DFT results

[dielectric-dependent r2SCAN hybrid on r2SCAN geometries] Si (Fd-3m), Mg on Si's site at the perfect screw dislocation, Burgers vector 1/2⟨110⟩, line along ⟨110⟩, core structure: glide set, reconstructed with a double period, one defect per 15.4 Å of line (remark: the same calculation in r2SCAN missed its lab check): segregation energy from the bulk (charge state -1) to the dislocation core (charge state 0), Fermi level at mid-gap, sign chosen so that positive means attraction = 1.30 eV
[HSE06 on r2SCAN geometries] InP (F-43m), Be on In's site at the In core of the Lomer edge dislocation, Burgers vector 1/2⟨110⟩, line along ⟨110⟩, glide plane (001), core structure: 5/7 ring, one defect per 16.7 Å of line (remark: the same calculation in r2SCAN missed its lab check in Si; includes the potential of a charged line, which depends on the cell; the crystal between the cell's cores is strongly sheared): defect–dislocation interaction energy, attraction counted as positive, Fermi energy 0.59 eV above the valence band edge = 1.07 eV, defect–dislocation interaction energy, attraction counted as positive, Fermi energy 0.91 eV above the valence band edge = 0.43 eV
[HSE06 on r2SCAN geometries] GaAs (F-43m), Mn on Ga's site at the Ga core of the Frank partial of vacancy type, Burgers vector 1/3⟨111⟩, line along ⟨110⟩, fault plane (111), lowest core structure found, one defect per 16.0 Å of line (remark: the same calculation in r2SCAN missed its lab check in Si): binding energy to the dislocation in charge state 0 (positive = attractive) = 0.83 eV
[HSE06 on r2SCAN geometries] GaP (gallium(III) phosphide) (F-43m), Ni interstitial at the P-core Lomer dislocation, Burgers vector 1/2⟨110⟩, line along ⟨110⟩, glide plane (001), core structure: 5/7 ring, one defect per 15.4 Å of line (remark: the same calculation in r2SCAN missed its lab check in Si; the crystal between the cell's cores is strongly sheared): binding energy to the dislocation in charge state 0 (positive = attractive) = 0.54 eV
[HSE06 on r2SCAN geometries] ZnS (F-43m), N on S's site at the S core of the 30° Shockley partial, Burgers vector 1/6⟨112⟩, line along ⟨110⟩, glide plane (111), core structure: glide set, unreconstructed, one defect per 15.2 Å of line (remark: the same calculation in r2SCAN missed its lab check in Si; includes the potential of a charged line, which depends on the cell): defect–dislocation interaction energy, attraction counted as positive, Fermi energy 1.42 eV above the valence band edge = 0.67 eV, defect–dislocation interaction energy, attraction counted as positive, Fermi energy 3.14 eV above the valence band edge = -0.44 eV
[HSE06 on r2SCAN geometries] SiC (silicon carbide) (P6_3mc), Si-site Cu at the C core of the vacancy-type Frank partial dislocation, 4H polytype, Burgers vector 1/4[0001], line along ⟨11-20⟩, fault plane (0001), lowest core structure found, one defect per 12.3 Å of line (remark: the same calculation in r2SCAN missed its lab check in Si; the clean core has a lower form, which was corrected for; the core shifts or is rebuilt, so it depends on the defects' spacing): binding energy to the dislocation in charge state -1 (positive = attractive) = 2.90 eV, binding energy to the dislocation in charge state +1 (positive = attractive) = 4.50 eV
[PBEsol] Pt (platinum) (Fm-3m), hafnium replacing platinum at the 60-degree (1/2)⟨110⟩ dislocation, Burgers vector 1/2⟨110⟩, line along ⟨110⟩, glide plane (111), one defect per 8.3 Å of line (remark: the same calculation in r2SCAN missed its lab check in other metals): binding energy to the dislocation (positive = attractive) = 0.24 eV
[PBEsol] Ta (Im-3m), In on Ta's site at the 1/2⟨111⟩ screw dislocation, Burgers vector 1/2⟨111⟩, line along ⟨111⟩, one defect per 8.5 Å of line (remark: the same calculation in r2SCAN missed its lab check): binding energy to the dislocation (positive = attractive) = 0.04 eV
[HSE06 on r2SCAN geometries] GaSb (gallium antimonide) (F-43m), beryllium on the gallium sublattice at the Ga-core 90° Shockley partial dislocation, Burgers vector 1/6⟨112⟩, line along ⟨110⟩, glide plane (111), core structure: glide set, with the double-period reconstruction, one defect per 17.3 Å of line (remark: the same calculation in r2SCAN missed its lab check in Si; only the best place tried, as it's hardly bound or is repelled; includes the potential of a charged line, which depends on the cell; an electronic state is unsure): binding energy to the dislocation in charge state -1 (positive = attractive) = -0.19 eV
[dielectric-dependent r2SCAN hybrid on r2SCAN geometries] AlAs (F-43m), C on As's site at the Al core of the 90° Shockley partial, Burgers vector 1/6⟨112⟩, line along ⟨110⟩, glide plane (111), core structure: glide set, with the double-period reconstruction, one defect per 16.1 Å of line (remark: the same calculation in r2SCAN missed its lab check in Si; includes the potential of a charged line, which depends on the cell): segregation energy from the bulk (charge state -1) to the dislocation core (charge state +1), Fermi level at mid-gap, sign chosen so that positive means attraction = 0.73 eV
[PBEsol] Nb (niobium metal) (Im-3m), Nb-site Bi impurity at the edge dislocation (b = 1/2⟨111⟩), Burgers vector 1/2⟨111⟩, line along ⟨112⟩, glide plane (110), one defect per 8.0 Å of line (remark: the same calculation in r2SCAN missed its lab check in other metals): binding energy to the dislocation (positive = attractive) = 0.34 eV
[r2SCAN on PBEsol geometries] Au (Fm-3m), Ru on Au's site at the 1/2⟨110⟩ 60° dislocation, Burgers vector 1/2⟨110⟩, line along ⟨110⟩, glide plane (111), one defect per 8.7 Å of line (remark: this method missed its lab check in other metals; relaxed with another moment than this method's; only the best place tried, as it's hardly bound or is repelled): binding energy to the dislocation (positive = attractive) = 0.03 eV